When MnCoSb (manganese cobalt antimonide) (space group Fm-3m) is calculated with r2SCAN, the Sb 5p electron count per atom (filled states) is 3.8 and the centroid of the occupied Sb 5p PDOS (E<sub>F</sub> = 0) is -4.13 eV.

When CrRh<sub>4</sub>CuIn<sub>2</sub> intermetallic (space group P4/mmm) is calculated with r2SCAN, the In 5s electron count per atom (filled states) is 1.1, the centroid of the occupied In 5s PDOS (E<sub>F</sub> = 0) is -6.36 eV, the In 5p electron count per atom (filled states) is 2.1 and the centroid of the occupied In 5p PDOS (E<sub>F</sub> = 0) is -3.56 eV.

When Ti<sub>6</sub>C<sub>3</sub>P (space group P2<sub>1</sub>/m) is calculated with r2SCAN, the Ti 3d electron count per atom (filled states) is 2.9, the centroid of the occupied Ti 3d PDOS (E<sub>F</sub> = 0) is -2.35 eV, the C 2p electron count per atom (filled states) is 3.4, the centroid of the occupied C 2p PDOS (E<sub>F</sub> = 0) is -3.43 eV, the P 3p electron count per atom (filled states) is 3.8 and the centroid of the occupied P 3p PDOS (E<sub>F</sub> = 0) is -4.31 eV.

When CrNi<sub>12</sub>Sb<sub>3</sub> (chromium nickel antimonide) (space group P4/mmm) is calculated with r2SCAN, the Sb 5p electron count per atom (filled states) is 3.6 and the centroid of the occupied Sb 5p PDOS (E<sub>F</sub> = 0) is -5.49 eV.

When Ruddlesden-Popper Al<sub>2</sub>Gd<sub>2</sub>SrO<sub>7</sub> is calculated with r2SCAN, the Gd 5d electron count per atom (filled states) is 1.2, the normalized first moment of the occupied Gd 5d projected density of states about the VBM is -2.46 eV, the Gd 4f electron count per atom (filled states) is 7.1, the normalized first moment of the occupied Gd 4f projected density of states about the VBM is -2.51 eV, the Al 3p electron count per atom (filled states) is 0.7 and the normalized first moment of the occupied Al 3p projected density of states about the VBM is -3.82 eV.

When MgCoSn intermetallic (space group Pnma) is calculated with r2SCAN, the Co 3d electron count per atom (filled states) is 8.1, the centroid of the occupied Co 3d PDOS (E<sub>F</sub> = 0) is -1.74 eV, the Sn 5s electron count per atom (filled states) is 1.6, the centroid of the occupied Sn 5s PDOS (E<sub>F</sub> = 0) is -7.82 eV, the Sn 5p electron count per atom (filled states) is 3.5 and the centroid of the occupied Sn 5p PDOS (E<sub>F</sub> = 0) is -2.99 eV.

When La<sub>2</sub>Sn<sub>5</sub> intermetallic (space group Cmmm) is calculated with r2SCAN, the Sn 5p electron count per atom (filled states) is 2.4 and the centroid of the occupied Sn 5p PDOS (E<sub>F</sub> = 0) is -2.45 eV.

When C14H16F5N3O (space group P-1) is calculated with r2SCAN+rVV10, the N 2p electron count per atom (filled states) is 3.3, the normalized first moment of the occupied N 2p projected density of states about the VBM is -4.24 eV, the F 2p electron count per atom (filled states) is 5.0 and the normalized first moment of the occupied F 2p projected density of states about the VBM is -7.18 eV.

We ran r2SCAN on Sc<sub>4</sub>Pd<sub>7</sub>Ga<sub>6</sub> intermetallic (space group Im-3m) and found that its Ga 4p electron count per atom (filled states) is 2.3 and its centroid of the occupied Ga 4p PDOS (E<sub>F</sub> = 0) is -2.93 eV.

When Sr2VO4Cl (space group Pbcm) is calculated with r2SCAN, the V 3d electron count per atom (filled states) is 3.0, the normalized first moment of the occupied V 3d projected density of states about the VBM is -2.77 eV, the O 2p electron count per atom (filled states) is 5.0, the normalized first moment of the occupied O 2p projected density of states about the VBM is -1.68 eV, the Cl 3p electron count per atom (filled states) is 5.8 and the normalized first moment of the occupied Cl 3p projected density of states about the VBM is -1.01 eV.

When Sr<sub>3</sub>Mg<sub>2</sub>Al<sub>4</sub> intermetallic (space group C2/m) is calculated with r2SCAN, the Al 3p electron count per atom (filled states) is 3.0 and the centroid of the occupied Al 3p PDOS (E<sub>F</sub> = 0) is -1.53 eV.

We ran r2SCAN on Y8In2Ga (space group C2/m) and found that its Y 4d electron count per atom (filled states) is 2.0, its centroid of the occupied Y 4d PDOS (E<sub>F</sub> = 0) is -1.21 eV, its In 5s electron count per atom (filled states) is 1.2, its centroid of the occupied In 5s PDOS (E<sub>F</sub> = 0) is -5.81 eV, its In 5p electron count per atom (filled states) is 2.6 and its centroid of the occupied In 5p PDOS (E<sub>F</sub> = 0) is -1.75 eV.